Simulation summary

We ran DFT-r2SCAN on Ba6O5F [C2/m, No. 12] and found that its DOS near EF (about ±0.4 eV) is 0.184 states/eV per atom.
When a neutral Ga-on-Al antisite in BeGaAlTe4 [I-4] (35-atom cell) is calculated with DFT-HSE06, the calculated largest spacing between adjacent energy levels near the Fermi level is 1.752 eV and the calculated occupied-unoccupied gap is 1.752 eV.
We ran DFT-HSE06 on a (10-10)-oriented AgCo2 surface [P-3m1, No. 164] (9.1 Å film) and found that its calculated Eg is 0.00 eV.
We ran MACE-MPA-0 (machine-learned potential) on ZrNbSb [Pnma] and found that its V/N is 20.9 Å³ per atom.
When V(Sr)⁰ (site 2 of 2) in BiSr8Sb5 [I-4, No. 82] (28-atom cell) is calculated with DFT-PBEsol, the DOS near EF (about ±0.4 eV) is 0.782 states/eV per atom.
When a (11-20)-oriented SnSi8C surface [R3m, No. 160] (3.8 Å film) is calculated with HISS, the calculated minimum direct band gap is 1.329 eV.
We ran DFT-r2SCAN on Cl(S) in β-mercuric sulfide (3.7% Cl) and found that its calculated occupied-unoccupied gap is 0.000 eV.
When a (11-20)-oriented ordered Hg0.2Zn0.8Te surface [R3m, No. 160] (4.4 Å film) is calculated with DFT-r2SCAN, the calculated minimum direct band gap is 2.290 eV.
We ran DFT-HSE06 on K(Cs) in Cs2Sb2Al2O7 [P-3m1, No. 164] (1 in 6) (remark: doubtful: it includes the strain energy of another functional's geometry) and found that its substitutional energy is -0.02 eV.
We ran HSE03 on Si(C) (next to 6 V) in V3Nb2Ta2C7 [R-3m, No. 166] (4.76% Si) and found that its DOS near EF (about ±0.4 eV) is 0.386 states/eV per atom.
When a (110)-oriented AlWTi2 surface [P4/mmm, No. 123] (4.6 Å film) is calculated with DFT-PBEsol, the DOS near EF (about ±0.2 eV) is 1.315 states/eV per atom.
When Cl substituting for Se (site 2 of 3) in Ge4SSe3 [Pc] (1 in 12) is calculated with DFT-HSE06 (remark: doubtful: it includes the strain energy of another functional's geometry), the substitutional energy is 0.70 eV.
When V(Sc)⁰ (site 3 of 3) in ordered YSc0.75In0.25N2 [R3m, No. 160] (48-atom cell) is calculated with r2SCAN+rVV10 (remark: doubtful: the moment doesn't fit the electron count, so bands are partly filled on this k-mesh), the calculated largest spacing between adjacent energy levels near the Fermi level is 0.782 eV and the calculated occupied-unoccupied gap is 0.000 eV.
We ran GFN1-xTB (tight binding) on V(S)⁰ (site 5 of 8) in Mo2WTaS8 [Pm, No. 6] (24-atom cell) and found that its DOS near EF (about ±0.4 eV) is 0.398 states/eV per atom.
When Pb(Mn) in hexagonal CoMnGe [P63/mmc, No. 194] (1 in 12) is calculated with DFT-r2SCAN, the DOS near EF (about ±0.4 eV) is 0.512 states/eV per atom, the spin polarisation in the vicinity of the Fermi level is -18.06 %, the net magnetic moment of the simulation cell (spin only) is 48.13 μB and the largest on-site spin moment is 3.887 μB.
When ZnCoRhTa [F-43m, No. 216] is calculated with BLYP, the DOS near EF (about ±0.2 eV) is 0.712 states/eV per atom, the Fermi velocity averaged over the Fermi surface is 2.609 10⁵ m/s, the spin polarisation in the vicinity of the Fermi level is 24.30 % and the largest on-site spin moment is 0.562 μB.